First-principles data

Within DFT-r2SCAN, F at an interstitial site in a-InGaZnO$_{4}$ (charge -1, as a fluoride ion, with F bonded to Zn at 2.02 Å, Zn at 2.06 Å, In at 2.31 Å) (remark: a learned potential made the glass) is found to have a maximum harmonic wavenumber ν̃_max of the defect atoms, host held fixed of 404 cm⁻¹ and a QTAIM charge of that F atom of -0.80 e.